First-principles data

Calculations on Ag2Au6In (C2/m) with r²SCAN yield a mean interband ε2 from 800 to 2500 nm of 30.